Computed values

Task: estimate the linear response in PBEsol result for rutile-type RuO2.
Answer: λ 0.93

Task: estimate the linear response in PBEsol result for LiHg5 (P-62m).
Answer: λ 1.05

Task: estimate the linear response in PBEsol result for NbBS (P-3m1).
Answer: λ 0.38

Task: estimate the linear response in PBEsol result for Ti4Re3Al (Im-3m).
Answer: λ 0.54